DFT results

Task: estimate the r²SCAN result for Ti$_2$Fe$_5$GaB$_2$ [P4/mbm].
Answer: plasma frequency ω$_p$ 3.05 eV, √⟨v_F²⟩ 2.50 ×10⁵ m/s, ρ$_0$ × λ 16.0 ×10⁻¹⁶ Ω m², lowest plasma frequency ω$_p$ 2.03 eV, plasma frequency along the direction where it is highest 4.43 eV and electrical resistivity times electron mean free path (ρ·λ) for transport along the best axis 8.97 ×10⁻¹⁶ Ω m²

Q: What does r2SCAN+rVV10 give for Hf$_2$AsTe$_2$ [R$\bar{3}$m]?
A: The plasma frequency ω$_p$ is 3.82 eV, the √⟨v_F²⟩ is 7.11 ×10⁵ m/s, the ρ$_0$ × λ is 24.3 ×10⁻¹⁶ Ω m², the lowest plasma frequency ω$_p$ is 1.68 eV, the plasma frequency along the direction where it is highest is 4.53 eV and the electrical resistivity times electron mean free path (ρ·λ) for transport along the best axis is 17.3 ×10⁻¹⁶ Ω m².

Task: estimate the r²SCAN result for Mg$_3$Rh$_2$Zn [Cmmm].
Answer: plasma frequency ω$_p$ 5.09 eV, √⟨v_F²⟩ 5.27 ×10⁵ m/s, ρ$_0$ × λ 11.9 ×10⁻¹⁶ Ω m², lowest plasma frequency ω$_p$ 4.24 eV, plasma frequency along the direction where it is highest 5.53 eV and electrical resistivity times electron mean free path (ρ·λ) for transport along the best axis 9.94 ×10⁻¹⁶ Ω m²

Q: What does r²SCAN give for BaMgAg$_4$Zn$_2$ [R$\bar{3}$m]?
A: The plasma frequency ω$_p$ is 5.36 eV, the √⟨v_F²⟩ is 7.52 ×10⁵ m/s, the ρ$_0$ × λ is 14.4 ×10⁻¹⁶ Ω m², the lowest plasma frequency ω$_p$ is 3.71 eV, the plasma frequency along the direction where it is highest is 6.01 eV and the electrical resistivity times electron mean free path (ρ·λ) for transport along the best axis is 12.0 ×10⁻¹⁶ Ω m².

Q: What does r²SCAN give for YFe$_4$Ga [F$\bar{4}$3m]?
A: The plasma frequency ω$_p$ is 2.80 eV, the √⟨v_F²⟩ is 2.65 ×10⁵ m/s, the ρ$_0$ × λ is 20.4 ×10⁻¹⁶ Ω m² and the spin polarization P of the electric current is 60 %.

Q: What does r2SCAN+U give for Ba2Ti2O5 [P4/mmm]?
A: The plasma frequency ω$_p$ is 1.39 eV, the √⟨v_F²⟩ is 2.87 ×10⁵ m/s, the ρ$_0$ × λ is 75.1 ×10⁻¹⁶ Ω m², the lowest plasma frequency ω$_p$ is 0.49 eV, the plasma frequency along the direction where it is highest is 1.67 eV and the electrical resistivity times electron mean free path (ρ·λ) for transport along the best axis is 52.8 ×10⁻¹⁶ Ω m².

Task: estimate the r²SCAN result for Sc2Mn4Ga3C3 [C2/c].
Answer: plasma frequency ω$_p$ 1.94 eV, √⟨v_F²⟩ 2.44 ×10⁵ m/s, ρ$_0$ × λ 35.5 ×10⁻¹⁶ Ω m², lowest plasma frequency ω$_p$ 0.98 eV, plasma frequency along the direction where it is highest 2.40 eV and electrical resistivity times electron mean free path (ρ·λ) for transport along the best axis 25.5 ×10⁻¹⁶ Ω m²

Task: estimate the r²SCAN result for SrAu4Si2 [Cmmm].
Answer: plasma frequency ω$_p$ 5.75 eV, √⟨v_F²⟩ 7.95 ×10⁵ m/s, ρ$_0$ × λ 13.0 ×10⁻¹⁶ Ω m², lowest plasma frequency ω$_p$ 5.46 eV, plasma frequency along the direction where it is highest 6.01 eV and electrical resistivity times electron mean free path (ρ·λ) for transport along the best axis 12.4 ×10⁻¹⁶ Ω m²

Q: What does r²SCAN give for LaZrIr2Al [I-4m2]?
A: The plasma frequency ω$_p$ is 3.50 eV, the √⟨v_F²⟩ is 3.67 ×10⁵ m/s, the ρ$_0$ × λ is 16.1 ×10⁻¹⁶ Ω m², the lowest plasma frequency ω$_p$ is 2.85 eV, the plasma frequency along the direction where it is highest is 3.78 eV and the electrical resistivity times electron mean free path (ρ·λ) for transport along the best axis is 13.8 ×10⁻¹⁶ Ω m².

Task: estimate the r²SCAN result for Ca$_5$Al$_5$Sn [P$\bar{6}$m2].
Answer: plasma frequency ω$_p$ 2.59 eV, √⟨v_F²⟩ 4.10 ×10⁵ m/s, ρ$_0$ × λ 33.1 ×10⁻¹⁶ Ω m², lowest plasma frequency ω$_p$ 2.58 eV, plasma frequency along the direction where it is highest 2.59 eV and electrical resistivity times electron mean free path (ρ·λ) for transport along the best axis 31.4 ×10⁻¹⁶ Ω m²

Q: What does r²SCAN give for Nb8Al [Fmmm]?
A: The plasma frequency ω$_p$ is 3.69 eV, the √⟨v_F²⟩ is 3.14 ×10⁵ m/s, the ρ$_0$ × λ is 12.2 ×10⁻¹⁶ Ω m², the lowest plasma frequency ω$_p$ is 3.22 eV, the plasma frequency along the direction where it is highest is 3.92 eV and the electrical resistivity times electron mean free path (ρ·λ) for transport along the best axis is 11.0 ×10⁻¹⁶ Ω m².

Q: What does r²SCAN give for ZrTiRh$_2$ [P4/mmm]?
A: The plasma frequency ω$_p$ is 4.68 eV, the √⟨v_F²⟩ is 3.86 ×10⁵ m/s, the ρ$_0$ × λ is 10.1 ×10⁻¹⁶ Ω m², the lowest plasma frequency ω$_p$ is 4.59 eV, the plasma frequency along the direction where it is highest is 4.72 eV and the electrical resistivity times electron mean free path (ρ·λ) for transport along the best axis is 9.38 ×10⁻¹⁶ Ω m².

Q: What does r²SCAN give for Y$_4$SiS$_3$ [Pm$\bar{3}$m]?
A: The plasma frequency ω$_p$ is 4.34 eV, the √⟨v_F²⟩ is 7.28 ×10⁵ m/s and the ρ$_0$ × λ is 19.4 ×10⁻¹⁶ Ω m².

Task: estimate the r²SCAN result for HfWZn$_4$ [F$\bar{4}$3m].
Answer: plasma frequency ω$_p$ 2.70 eV, √⟨v_F²⟩ 3.01 ×10⁵ m/s and ρ$_0$ × λ 22.0 ×10⁻¹⁶ Ω m²

Q: What does r²SCAN give for BaRhGa$_2$ [Pmmn]?
A: The plasma frequency ω$_p$ is 3.75 eV, the √⟨v_F²⟩ is 4.57 ×10⁵ m/s, the ρ$_0$ × λ is 16.8 ×10⁻¹⁶ Ω m², the lowest plasma frequency ω$_p$ is 2.07 eV, the plasma frequency along the direction where it is highest is 4.90 eV and the electrical resistivity times electron mean free path (ρ·λ) for transport along the best axis is 10.7 ×10⁻¹⁶ Ω m².

Task: estimate the r²SCAN result for Ti$_6$GeTe$_2$ [P$\bar{6}$2m].
Answer: plasma frequency ω$_p$ 1.56 eV, √⟨v_F²⟩ 1.51 ×10⁵ m/s, ρ$_0$ × λ 34.8 ×10⁻¹⁶ Ω m², lowest plasma frequency ω$_p$ 1.36 eV, plasma frequency along the direction where it is highest 1.90 eV and electrical resistivity times electron mean free path (ρ·λ) for transport along the best axis 24.6 ×10⁻¹⁶ Ω m²

Task: estimate the r²SCAN result for Pd$_3$CuSb$_8$ [R$\bar{3}$].
Answer: plasma frequency ω$_p$ 3.24 eV, √⟨v_F²⟩ 5.11 ×10⁵ m/s, ρ$_0$ × λ 25.4 ×10⁻¹⁶ Ω m², lowest plasma frequency ω$_p$ 3.19 eV, plasma frequency along the direction where it is highest 3.36 eV and electrical resistivity times electron mean free path (ρ·λ) for transport along the best axis 24.8 ×10⁻¹⁶ Ω m²

Task: estimate the r²SCAN result for La$_8$ScMg$_2$ [C2/m].
Answer: plasma frequency ω$_p$ 2.39 eV, √⟨v_F²⟩ 2.42 ×10⁵ m/s, ρ$_0$ × λ 22.3 ×10⁻¹⁶ Ω m², lowest plasma frequency ω$_p$ 2.02 eV, plasma frequency along the direction where it is highest 2.80 eV and electrical resistivity times electron mean free path (ρ·λ) for transport along the best axis 17.0 ×10⁻¹⁶ Ω m²

Task: estimate the r²SCAN result for Th$_4$P$_3$S [R$\bar{3}$m].
Answer: plasma frequency ω$_p$ 4.87 eV, √⟨v_F²⟩ 6.52 ×10⁵ m/s, ρ$_0$ × λ 14.6 ×10⁻¹⁶ Ω m², lowest plasma frequency ω$_p$ 4.85 eV, plasma frequency along the direction where it is highest 4.92 eV and electrical resistivity times electron mean free path (ρ·λ) for transport along the best axis 14.6 ×10⁻¹⁶ Ω m²

Task: estimate the r²SCAN result for FeCoAl$_2$ [P4/mmm].
Answer: plasma frequency ω$_p$ 2.77 eV, √⟨v_F²⟩ 3.61 ×10⁵ m/s, ρ$_0$ × λ 25.4 ×10⁻¹⁶ Ω m², lowest plasma frequency ω$_p$ 2.65 eV, plasma frequency along the direction where it is highest 3.01 eV and electrical resistivity times electron mean free path (ρ·λ) for transport along the best axis 24.0 ×10⁻¹⁶ Ω m²

Task: estimate the r²SCAN result for HfPdAl [P$\bar{6}$2m].
Answer: plasma frequency ω$_p$ 2.95 eV, √⟨v_F²⟩ 4.83 ×10⁵ m/s, ρ$_0$ × λ 27.5 ×10⁻¹⁶ Ω m², lowest plasma frequency ω$_p$ 0.97 eV, plasma frequency along the direction where it is highest 4.92 eV and electrical resistivity times electron mean free path (ρ·λ) for transport along the best axis 9.91 ×10⁻¹⁶ Ω m²

Task: estimate the r²SCAN result for Cu14ZnAs [Amm2].
Answer: plasma frequency ω$_p$ 5.23 eV, √⟨v_F²⟩ 6.63 ×10⁵ m/s, ρ$_0$ × λ 12.9 ×10⁻¹⁶ Ω m², lowest plasma frequency ω$_p$ 4.83 eV, plasma frequency along the direction where it is highest 5.85 eV and electrical resistivity times electron mean free path (ρ·λ) for transport along the best axis 10.9 ×10⁻¹⁶ Ω m²

Q: What does r²SCAN give for Sr2Rh2Zn15 [R-3m]?
A: The plasma frequency ω$_p$ is 3.71 eV, the √⟨v_F²⟩ is 4.72 ×10⁵ m/s, the ρ$_0$ × λ is 18.1 ×10⁻¹⁶ Ω m², the lowest plasma frequency ω$_p$ is 3.41 eV, the plasma frequency along the direction where it is highest is 4.24 eV and the electrical resistivity times electron mean free path (ρ·λ) for transport along the best axis is 14.1 ×10⁻¹⁶ Ω m².

Q: What does r²SCAN give for Heusler ScPd$_2$Al [Fm$\bar{3}$m]?
A: The plasma frequency ω$_p$ is 5.97 eV, the √⟨v_F²⟩ is 6.85 ×10⁵ m/s and the ρ$_0$ × λ is 9.63 ×10⁻¹⁶ Ω m².

Q: What does r2SCAN+rVV10 give for FeNbS5 [P21/m]?
A: The plasma frequency ω$_p$ is 1.44 eV, the √⟨v_F²⟩ is 2.65 ×10⁵ m/s, the ρ$_0$ × λ is 70.2 ×10⁻¹⁶ Ω m², the lowest plasma frequency ω$_p$ is 0.28 eV, the plasma frequency along the direction where it is highest is 2.37 eV and the electrical resistivity times electron mean free path (ρ·λ) for transport along the best axis is 27.0 ×10⁻¹⁶ Ω m².

Task: estimate the r2SCAN+rVV10 result for Ba$_2$InBiSb [P2$_1$/m].
Answer: plasma frequency ω$_p$ 2.54 eV, √⟨v_F²⟩ 7.33 ×10⁵ m/s, ρ$_0$ × λ 63.6 ×10⁻¹⁶ Ω m², lowest plasma frequency ω$_p$ 0.66 eV, plasma frequency along the direction where it is highest 4.27 eV and electrical resistivity times electron mean free path (ρ·λ) for transport along the best axis 23.9 ×10⁻¹⁶ Ω m²

Q: What does r2SCAN+rVV10 give for AgIn$_4$SnSe$_8$ [R3m]?
A: The plasma frequency ω$_p$ is 2.11 eV, the √⟨v_F²⟩ is 4.91 ×10⁵ m/s, the ρ$_0$ × λ is 56.9 ×10⁻¹⁶ Ω m², the lowest plasma frequency ω$_p$ is 1.97 eV, the plasma frequency along the direction where it is highest is 2.17 eV and the electrical resistivity times electron mean free path (ρ·λ) for transport along the best axis is 51.8 ×10⁻¹⁶ Ω m².

Task: estimate the r2SCAN+rVV10 result for Cu$_2$ScTe$_3$ [P2$_1$/m].
Answer: plasma frequency ω$_p$ 2.46 eV, √⟨v_F²⟩ 4.22 ×10⁵ m/s, ρ$_0$ × λ 35.9 ×10⁻¹⁶ Ω m², lowest plasma frequency ω$_p$ 1.37 eV, plasma frequency along the direction where it is highest 3.47 eV and electrical resistivity times electron mean free path (ρ·λ) for transport along the best axis 18.7 ×10⁻¹⁶ Ω m²

Q: What does r²SCAN give for BaHf3N4 [P63/mmc]?
A: The plasma frequency ω$_p$ is 5.12 eV, the √⟨v_F²⟩ is 7.18 ×10⁵ m/s, the ρ$_0$ × λ is 14.2 ×10⁻¹⁶ Ω m², the lowest plasma frequency ω$_p$ is 4.48 eV, the plasma frequency along the direction where it is highest is 5.41 eV and the electrical resistivity times electron mean free path (ρ·λ) for transport along the best axis is 12.5 ×10⁻¹⁶ Ω m².

Task: estimate the r²SCAN result for AuInAs$_2$ [P2/m].
Answer: plasma frequency ω$_p$ 5.60 eV, √⟨v_F²⟩ 8.50 ×10⁵ m/s, ρ$_0$ × λ 14.5 ×10⁻¹⁶ Ω m², lowest plasma frequency ω$_p$ 3.92 eV, plasma frequency along the direction where it is highest 6.59 eV and electrical resistivity times electron mean free path (ρ·λ) for transport along the best axis 11.1 ×10⁻¹⁶ Ω m²

Task: estimate the r²SCAN result for Sr$_3$AlTi$_2$O$_9$ [P$\bar{3}$m1].
Answer: plasma frequency ω$_p$ 1.83 eV, √⟨v_F²⟩ 2.31 ×10⁵ m/s, ρ$_0$ × λ 37.6 ×10⁻¹⁶ Ω m², lowest plasma frequency ω$_p$ 1.80 eV, plasma frequency along the direction where it is highest 1.84 eV and electrical resistivity times electron mean free path (ρ·λ) for transport along the best axis 37.3 ×10⁻¹⁶ Ω m²

Task: estimate the r²SCAN result for Ni$_2$RuRh$_2$ [P$\bar{3}$m1].
Answer: plasma frequency ω$_p$ 5.93 eV, √⟨v_F²⟩ 3.47 ×10⁵ m/s, ρ$_0$ × λ 5.41 ×10⁻¹⁶ Ω m², lowest plasma frequency ω$_p$ 3.90 eV, plasma frequency along the direction where it is highest 6.72 eV and electrical resistivity times electron mean free path (ρ·λ) for transport along the best axis 4.20 ×10⁻¹⁶ Ω m²